First-principles data

the reaction Ni(tmeda)Cl* + Al(C2H5)3Cl* → Ni(tmeda)(C2H5)Cl* + Al(C2H5)2Cl* on Al-terminated Ni2Al3(10-11) (tmeda: tetramethylethylenediamine) was studied in harmonic transition-state theory on RPBE//rev-vdW-DF2 (remark: a bond is so stretched that an adsorbate may be little more than its pieces; a pose with a barely broken bond is lower; the path may rise further; only an estimate, as no saddle converged), where its log10 of the backward rate constant in site⁻¹ s⁻¹ at 300 °C and unit coverages equals 1.7.
Within PBE0-D3(BJ)//ωB97X-D3(BJ), the product complex of the gas-phase ligand exchange TiH2CpCl + SiH4 → TiH3Cp + SiH3Cl (spin multiplicity 1) (remark: not checked against measurements) is found to have a ΔH_298 with respect to the isolated reactants of 46.8 kJ/mol.
A vacancy of O in InGaZnO4 (P2/m) (Ga and Zn ordered in rows, charge +1, spin 1/2, on the O site with 3 In and 1 Zn at a mean 2.12 Å, about Cs symmetry, nucleus: O with 1 Ga at 1.99 Å and 3 In at 2.18 to 2.23 Å, 2.18 Å from the atom with the most spin, mean of 2 alike) was studied in DD-PBE0 on HSE06 geometries (remark: this charge is never the stable one), where its isotropic hyperfine parameter a for ¹⁷O equals -66.9 MHz, its A_dip(¹⁷O) (A∥ = A_iso + 2A_dip) equals -8.61 MHz, its nuclear quadrupole coupling constant of ¹⁷O equals -1.63 MHz and its Voronoi atomic spin population ρ equals 0.058 electrons.
Within DFT-HSE06, the Si vacancy (V_Si) near the Al₂O₃/4H-SiC(0001) interface (interface 2: Al₂O₃ on C-face 4H-SiC(0001̄), depth in SiC: 4.0 Å, nearest neighbors of site: 4 C) (remark: one site in one model; the defect moves or rebonds away from this site; includes a wider rearrangement of the stack; involves a charge that breaks a bond of the interface's own; not converged with the cell's size; this method missed its lab check) is found to have an optical transition level for charge -2 → -3 above E_V of 4H-SiC of 2.80 eV, a structural relaxation energy after vertical charging, q = -2 to q = -3 of 0.39 eV, an optical transition level for charge -3 → -2 above E_V of 4H-SiC of 2.01 eV, a structural relaxation energy after vertical charging, q = -3 to q = -2 of 0.41 eV and a ΔQ (-2/-3) of 0.9 amu^½ Å.
Within RPBE + a Boltzmann size-effect model, GaPtSc (Pnma, orthorhombic) (monocrystalline, zero surface specularity, mean over crystallographic orientations) (remark: not checked against measurements; its bulk resistivity comes from a calculation that missed its lab check) is found to have a resistivity of a 5 nm wide square wire at 295 K of 66.2 micro-ohm cm, a resistivity of a 10 nm wide square wire at 295 K of 49.1 micro-ohm cm, a resistivity of a 20 nm wide square wire at 295 K of 40.8 micro-ohm cm and a resistivity of a 50 nm wide square wire at 295 K of 36.0 micro-ohm cm.
A C atom (in C4F4; bonded to C, and to 3 Al of the surface) of reacted hexafluorobutadiene (split into 2 × F (on Al) and C4F4 (on Al)) on bare Al(111) (coverage 0.91 per nm²) was studied in RPBE ΔSCF on r²SCAN+rVV10 geometries (remark: its lab check passed, but had no case like this; other products may be lower), where its C 1s binding energy (referenced to the Fermi level, calibrated to one measured line) equals 282.46 eV.
interstitial boron just below the aluminum-terminated (110) surface of Al₃Ti (1.4 B atoms/nm², lowest-energy site within 2.15 Å below the surface) was studied in rev-vdW-DF2, where its maximum relaxation distance of any host atom equals 0.36 angstrom and its deformation energy E_def of the host lattice equals 0.43 eV.
Interstitial Cd in V2AlC (P63/mmc) was studied in DFT-r2SCAN (remark: not checked against measurements; it pushes an atom of Al off its site), where its solution energy of Cd relative to bulk Cd equals 4.82 eV.
Ga-site Mn in AlGaSb₂ (P4̄m2, tetragonal) (ordered phase of the alloy) was studied in DFT-HSE06 (remark: this method missed its lab check), where its highest thermodynamically stable charge state equals 0.00 e and its lowest thermodynamically stable charge state equals -1 e.
The band of the antisymmetric deformation of CH3 bonded to Si (4 modes per cell) at the reacting site after the step O-H* + SiMe3(OMe) → O-SiMe2(OMe)* + CH4 on amorphous SiO2 with 4.1 OH per nm² (1.5 nm² cell) was studied in DFT-PBEsol (remark: not checked against measurements; one small patch, and a learned potential made the glass; the product may have lower forms; rough, from few k-points), where its infrared intensity per cell, sum of the two in-plane polarizations equals 12 km/mol.
Within RPBE ΔSCF on r²SCAN+rVV10 geometries, a surface Co atom (bonded to 9 Co, and to C of the adsorbate; 0.4 Å above the adsorbate-free surface's top heavy atom) beside intact adsorbed 1,3-dimethylimidazol-2-ylidene on clean (0001) surface of cobalt (θ = 1.19 nm⁻²) (remark: its lab check passed, but had no case like this; about the mean of a spin-split line) is found to have a Co 2p3/2 core-level shift with respect to the substrate line of -0.03 eV.
La-site Y paired with the O self-interstitial in hexagonal La₂O₃ (P3̄m1, trigonal) (charge -1, spin 1/2, about Cs symmetry, nucleus: Y with 7 O at 2.17 to 3.03 Å, part of the defect, 2.17 Å from the atom with the most spin) was studied in DD-PBE0 on HSE06 geometries (remark: this charge is never the stable one; the isotropic part lacks core polarization), where its isotropic HFCC of ⁸⁹Y equals 1.74 MHz and its ⁸⁹Y dipolar hyperfine coupling constant T (A∥ = A_iso + 2T) equals -0.88 MHz.
Within RPBE at r²SCAN's lattice, the O self-interstitial in ferroelectric orthorhombic HfO₂ (net charge 0, oxygen site of coordination number 3, defect symmetry C1) is found to have an O-O bond distance at the defect site of 1.466 angstrom.
Within ωB97M-V//ωB97X-D3(BJ), the Cl⁻ + BCl(NiPr₂) dissociation channel of isolated BCl₂(NiPr₂)⁻ (remark: not checked against measurements; the ion is at best metastable; a dipole-bound anion wouldn't show in this basis) is found to have a dissociation energy D_0 of 0.94 eV.
Within DFT-r2SCAN, a Ga atom (bonded to 4 O; 2.97 Å from the defect) at an O vacancy with one H 4.0 Å away (charge +1; as H on metal; the missing O was bonded to 3 Ga; the metals nearest to the vacant site are Ga at 1.7 Å, Ga at 2.1 Å, Ga at 2.4 Å, Ga at 3.0 Å and Ga at 3.4 Å) in amorphous Ga-Zn oxide (Ga:Zn = 5:1) (remark: not checked against measurements; a learned potential made the glass; includes a lasting rearrangement of the glass; without the cell's charged background, about 0.2 eV higher per unit of positive charge; with the core hole its sign may differ) is found to have an initial-state chemical shift of the Ga 1s binding energy from its mean in the defect-free film of 0.25 eV and a change in the atom's initial-state Ga 1s binding energy on introducing the defect of 0.43 eV.
The reaction Zn-O + H2 → Zn-H + H-O of one molecule with one Zn-O bond in amorphous Zn2SiO4 (mean over 3 typical bonds) was studied in PBE0-D3(BJ) on r²SCAN+rVV10 geometries (remark: the same calculation in r2SCAN+rVV10 missed its lab check on reaction energies; a learned potential made the glass; the search is unsure in glasses with a metal; reducing the cations instead may be far more favourable), where its ΔE_r with respect to the isolated gas molecule and the empty glass host (exothermic if < 0) equals 1.38 eV.
Within RPBE at r²SCAN's lattice, N-site As paired with Ga-site Be in wurtzite GaN (P6₃mc, hexagonal) (charge 0, Cs symmetry, local vibrational mode: the highest of 2, in a phonon gap) (remark: its lab check passed, but had no case like this) is found to have a harmonic vibrational frequency of 413 cm-1.
An In atom (bonded to 5 O and 1 H; to 6 O without the defect; 2.02 Å from the defect) at an O vacancy holding one H (charge +1; as H on metal; the missing O was bonded to 1 In, 2 Ga and 1 Zn; nearest metals Ga at 1.9 Å, In at 2.4 Å, Zn at 2.5 Å, Ga at 2.6 Å and Ga at 3.5 Å) in amorphous In-Ga-Zn oxide (In:Ga:Zn = 3:2:1) was studied in DFT-r2SCAN (remark: such values missed their lab check, which had only other elements; a learned potential made the glass), where its ¹¹⁵In nuclear quadrupole coupling constant (C_Q) equals 251 MHz and its asymmetry parameter η of the electric field gradient tensor equals 0.75.
An O atom (bonded to 3 In and 1 Zn; 2.51 Å from the defect) at an O vacancy holding one H (charge -1; as H on metal; the missing O was bonded to 1 In, 1 Ga and 2 Zn; nearest metals Zn at 1.6 Å, Ga at 1.7 Å, Zn at 2.0 Å, In at 2.6 Å and Zn at 3.2 Å) in In-Ga-Zn oxide (amorphous, 4:2:3 metal atomic ratio) was studied in LAK on r²SCAN geometries (remark: such values missed their lab check; a learned potential made the glass; it may ionize in a larger cell; metals trap two of the electrons, and in HSE06 such forms are almost never as stable as charge +1), where its ¹⁷O NMR quadrupolar coupling parameter C_Q equals 1.82 MHz.
Within rev-vdW-DF2, CH₃CH₂OH* → CH₃CHOH* + H* on Rh(111) with 2.5 nm⁻² of preadsorbed N,N'-dimethylacetamidinate (1.57 nm² cell, Me-amd: N,N'-dimethylacetamidinate) (remark: this method missed its lab check on clean surfaces' barriers; any barrier to entering the layer is left out) is found to have an apparent activation barrier, referenced to the gas-phase reactant of -0.03 eV.
The (11-20) surface of Re (P63/mmc) (16.5 Å slab, relaxed in the 1×1 cell, cut between atomic planes 1.38 Å apart, for the outermost Re atom) was studied in DFT-r2SCAN (remark: in r2SCAN the structure is unstable, or nearly so, even before it's strained), where its out-of-plane displacement Δz from the bulk site (positive outward) equals -0.15 angstrom, its lateral atomic relaxation from the bulk-truncated position equals 0.11 angstrom, its net Bader charge equals -0.09 e and its nearest-neighbor Re-Re distance equals 2.523 angstrom.
An O atom (bonded to 1 In and 3 Zn; 2.74 Å from the defect) at an O vacancy holding one H (charge -1; as H on metal; the missing O was bonded to 4 Zn; nearest metals Zn at 1.8 Å, Zn at 1.8 Å, Zn at 2.0 Å, Zn at 2.1 Å and Zn at 2.9 Å) in a-In-Zn-O (cation ratio In:Zn = 1:2) was studied in DFT-r2SCAN (remark: not checked against measurements; a learned potential made the glass; it may ionize in a larger cell; metals trap two of the electrons, and in HSE06 such forms are almost never as stable as charge +1; without the cell's charged background, about 0.2 eV higher per unit of positive charge; with the core hole its sign may differ), where its initial-state chemical shift of the O 1s binding energy from its mean in the defect-free film equals -0.14 eV and its change in the atom's initial-state O 1s binding energy on introducing the defect equals 0.18 eV.
Within ωB97M-V/SMD//B3LYP-D4, HF-mediated Si–O bond scission in the SiO₂ model cluster Si(OH)₂F-OSi(OH)₃ in water (6 extra explicit H2O, [etchant] = 1 M, associative pathway) (remark: this method missed its lab check) is found to have a ΔG_RC relative to isolated reactants (T = 25 °C) of 5.3 kJ/mol, a ΔG of TS1 for Si-F bond formation at 25 °C with respect to the separate reactants of 29.5 kJ/mol, a G(first intermediate, adduct) − G(separated reactants) at 25 °C of 5.1 kJ/mol, a TS2 free energy referenced to the free reactants (H-transfer step, T = 25 °C) of 30.9 kJ/mol, a ΔG(separated reactants → adduct Int2) at 25 °C of 29.4 kJ/mol and a ΔG‡ for Si-O bond cleavage via TS3 measured from the separated reactants at 25 °C of 29.5 kJ/mol.
Within DFT-HSE06, a Ga vacancy near the interface of pseudomorphic Al0.5Ga0.5N on GaN(0001) (4.1 Å into the Al0.5Ga0.5N from interface 1, the Ga face, (0001), of GaN against Al0.5Ga0.5N, at a site bonded to 4 N) (remark: one site in one model; this method missed its lab check) is found to have an A_iso(14N) of the atom with the highest spin population, q = 0 of 10.4 MHz.